Calculated properties

r²SCAN run on orthorhombic Ca2Si (space group Pnma) finished: D_calc = 2.18 g/cm3, energy relative to competing phases = -43 meV atom⁻¹, cohesive energy (E_coh) = 3.49 eV/atom [observed: density 2.17 g/cm³ (PbCl2 type)]
r²SCAN run on Ti4MoCo (space group P-3m1) finished: D_calc = 6.26 g/cm3, energy relative to competing phases = 95 meV atom⁻¹, cohesive energy (E_coh) = 4.93 eV/atom, DOS(EF) = 0.85 per eV per atom
r²SCAN run on LaNiAs2 (space group P4/nmm) finished: D_calc = 7.05 g/cm3, energy relative to competing phases = 71 meV atom⁻¹, cohesive energy (E_coh) = 4.58 eV/atom, DOS(EF) = 0.83 per eV per atom
r²SCAN run on K2B12H12 (space group Fm-3) finished: D_calc = 1.24 g/cm3, energy relative to competing phases = -101 meV atom⁻¹, cohesive energy (E_coh) = 4.41 eV/atom
r²SCAN run on Al3 B2 Fe5 (space group P4/mbm, no. 127) finished: D_calc = 5.90 g/cm3, energy relative to competing phases = 116 meV atom⁻¹, cohesive energy (E_coh) = 4.81 eV/atom, DOS(EF) = 0.43 per eV per atom
r²SCAN run on Ga4 Mn1 O8 (space group C2/m, no. 12) finished: D_calc = 5.44 g/cm3, energy relative to competing phases = 8 meV atom⁻¹, cohesive energy (E_coh) = 4.93 eV/atom
r²SCAN run on Mg2 P4 Si1 Sn1 (space group I-4, no. 82) finished: D_calc = 2.89 g/cm3, energy relative to competing phases = 4 meV atom⁻¹, cohesive energy (E_coh) = 3.58 eV/atom
r2SCAN+U run on Ba1 Dy2 Ni1 O5 (space group Immm, no. 71) finished: D_calc = 8.12 g/cm3, energy relative to competing phases = 5 meV atom⁻¹
r2SCAN+U run on Li2 O6 Ti1 W1 (space group R3, no. 146), nonmagnetic calculation finished: D_calc = 5.68 g/cm3
r2SCAN+rVV10 run on Ac1 Ag1 Bi2 (space group P4/nmm, no. 129) finished: D_calc = 10.42 g/cm3, energy relative to competing phases = -35 meV atom⁻¹, cohesive energy (E_coh) = 3.70 eV/atom, DOS(EF) = 0.29 per eV per atom
r²SCAN run on Pd5Al3 (space group Pbam) finished: D_calc = 8.91 g/cm3, energy relative to competing phases = 0 meV atom⁻¹, cohesive energy (E_coh) = 4.76 eV/atom, DOS(EF) = 0.35 per eV per atom [observed: density 9.073 g/cm³ (X-ray)]
r2SCAN+U run on Li1 Mo1 O7 P2 (space group P21, no. 4) finished: D_calc = 3.32 g/cm3, energy relative to competing phases = -22 meV atom⁻¹
r2SCAN+U run on wolframite NiWO4 finished: D_calc = 7.91 g/cm3, energy relative to competing phases = -62 meV atom⁻¹
r²SCAN run on B2 Co1 Ta2 (space group Immm, no. 71) finished: D_calc = 13.43 g/cm3, energy relative to competing phases = 29 meV atom⁻¹, cohesive energy (E_coh) = 7.30 eV/atom, DOS(EF) = 0.38 per eV per atom
r²SCAN run on Ti3Al5 (space group Pmmm) finished: D_calc = 3.65 g/cm3, energy relative to competing phases = 14 meV atom⁻¹, cohesive energy (E_coh) = 4.45 eV/atom, DOS(EF) = 0.52 per eV per atom
r2SCAN+rVV10 run on In1 Na1 Te4 Zn2 (space group I-42m, no. 121) finished: D_calc = 4.99 g/cm3, energy relative to competing phases = 59 meV atom⁻¹, cohesive energy (E_coh) = 2.72 eV/atom
r2SCAN+rVV10 run on MnC4N4H20Te2 (space group P-1, no. 2) finished: D_calc = 2.38 g/cm3, energy relative to competing phases = 59 meV atom⁻¹, cohesive energy (E_coh) = 3.65 eV/atom
GGA-PBEsol run on CaTi2O4 (space group Cmcm) finished: D_calc = 4.52 g/cm3, energy relative to competing phases = 25 meV atom⁻¹, DOS(EF) = 0.36 per eV per atom
r²SCAN run on HfTaN (space group P4/nmm) finished: D_calc = 14.69 g/cm3, energy relative to competing phases = 48 meV atom⁻¹, cohesive energy (E_coh) = 7.60 eV/atom, DOS(EF) = 0.44 per eV per atom
r2SCAN+U run on perovskite FeTiO3 (space group Pnma, no. 62) finished: D_calc = 4.97 g/cm3, energy relative to competing phases = 63 meV atom⁻¹ [observed: FeTiO3 (ilmenite, R-3): density 4.7 g/cm³]
r²SCAN run on Ge1 In1 Se1 (space group R-3m, no. 166) finished: D_calc = 5.23 g/cm3, energy relative to competing phases = 4 meV atom⁻¹, cohesive energy (E_coh) = 3.38 eV/atom
r²SCAN run on Sr4PI5 (space group C2/m) finished: D_calc = 4.05 g/cm3, energy relative to competing phases = 8 meV atom⁻¹, cohesive energy (E_coh) = 3.54 eV/atom
r²SCAN run on As1 Ge1 Ni2 Sr1 (space group I4mm, no. 107) finished: D_calc = 6.61 g/cm3, energy relative to competing phases = 38 meV atom⁻¹, cohesive energy (E_coh) = 4.21 eV/atom, DOS(EF) = 0.62 per eV per atom
r²SCAN run on pyrochlore La2Zr2O7 finished: D_calc = 6.01 g/cm3, energy relative to competing phases = -57 meV atom⁻¹, cohesive energy (E_coh) = 7.36 eV/atom [observed: density 5940 kg/m³]
r²SCAN run on antiperovskite Li3OBr (space group Pm-3m) finished: D_calc = 3.14 g/cm3, energy relative to competing phases = 40 meV atom⁻¹, cohesive energy (E_coh) = 3.63 eV/atom
r²SCAN run on Li4Sn3O8 (space group R-3m) finished: D_calc = 5.00 g/cm3, energy relative to competing phases = 56 meV atom⁻¹, cohesive energy (E_coh) = 4.55 eV/atom
r²SCAN run on Rh1 Sn1 Zr1 (space group P-62c, no. 190) finished: D_calc = 9.12 g/cm3, energy relative to competing phases = -32 meV atom⁻¹, cohesive energy (E_coh) = 5.64 eV/atom, DOS(EF) = 0.40 per eV per atom
r²SCAN run on Au1 In1 Ti6 (space group Pm-3, no. 200) finished: D_calc = 7.24 g/cm3, energy relative to competing phases = 15 meV atom⁻¹, cohesive energy (E_coh) = 4.52 eV/atom, DOS(EF) = 0.93 per eV per atom
HSE06 run on B2 C6 Ca1 (space group P6/mmm, no. 191) finished: D_calc = 2.15 g/cm3, energy relative to competing phases = 42 meV atom⁻¹
r2SCAN+rVV10 run on Ca2 N2 Sr1 (space group P-3m1, no. 164) finished: D_calc = 3.56 g/cm3, energy relative to competing phases = 26 meV atom⁻¹, cohesive energy (E_coh) = 4.08 eV/atom
r2SCAN+rVV10 run on bcc SF6 (space group Im-3m, no. 229) finished: D_calc = 2.61 g/cm3, energy relative to competing phases = 12 meV atom⁻¹, cohesive energy (E_coh) = 3.15 eV/atom [observed: SF6 (phase not stated): density 2.51 g/cm³ (solid)]
r2SCAN+rVV10 run on Cs3BAs2 (space group C2/c) finished: D_calc = 4.04 g/cm3, energy relative to competing phases = -53 meV atom⁻¹, cohesive energy (E_coh) = 3.01 eV/atom [observed: Cs3BAs2 (phase not stated): density 3.929 g/cm³ (monoclinic, calculated from X-ray cell)]